Computed values

Q: What does PET-OMat-S (machine-learned potential) give for TiV2NbO8 (#65) (-0.5% (001) biaxial strain)?
A: The mean atomic volume is 11.0 Å³/atom.

Q: What does DFT (PBEsol) give for OsPAs (#31)?
A: The mean atomic volume is 15.7 Å³/atom.

Task: estimate the DFT-LDA result for Hf2ZrTiS8 (#111) (at a pressure of 7.5 GPa).
Answer: mean atomic volume 17.8 Å³/atom

Task: estimate the DFT (PBE) result for RuNiGe4 (#166) (uniaxial strain ε = -1% along [11-20]).
Answer: mean atomic volume 16.8 Å³/atom

Task: estimate the r2SCAN meta-GGA result for Pd4SiGe3 (P21/m).
Answer: mean atomic volume 15.8 Å³/atom

Q: What does PW91 give for InGaPAs (#156) (at a pressure of 4 GPa)?
A: The mean atomic volume is 23.7 Å³/atom.

Q: What does PBE+D3(BJ) give for SnMoS4 (#11) (-1.5% (001) biaxial strain)?
A: The mean atomic volume is 19.5 Å³/atom.

Task: estimate the DFT-LDA result for V6CuNi (Pm-3).
Answer: mean atomic volume 12.1 Å³/atom